DFT results

PBE+D3(BJ) predicts that Zn [Cmcm] has an electronic DOS in a window of about ±0.4 eV centered on the Fermi energy of 0.198 states/eV per atom.
r²SCAN+SOC gives a neutral missing Ti atom (V_Ti) (site 4 of 5) in Hf₂Ti₅IrSi₈ [Pm] (vs. pure elements, 32 atoms/cell) (remark: doubtful: it includes the strain energy of another functional's geometry) an energy of formation of 2.23 eV.
AM05 predicts that NbReSi [P-62m] has an electronic DOS in a window of about ±0.2 eV centered on the Fermi energy of 0.706 states/eV per atom.
PBE+D3 predicts that a 2D form of ordered GaSe₀.₅S₀.₅ [P3m1] (4 layers thick) has a calculated band gap of 1.43 eV.
r²SCAN gives a Mn-for-Fe substitution (Mn_Fe) in gamma-NaFeO₂ (1 out of 8) a ΔE_sub of -0.16 eV.
r²SCAN predicts that Ag substituting for Zn (3-fold site) in Zn2SnSiO6 [R3] (1 in 8) has a ΔE_sub of 4.05 eV.
PET-OMat-S (machine-learned potential) gives the (110) surface of AlCu [P4/mmm] (6.0 Å thick) a surface energy of 1.19 J/m².
PBE+D4 gives the (112̄0) surface of GaAlNP [R3m] (8.7 Å thick) a calculated direct band gap of 0.395 eV.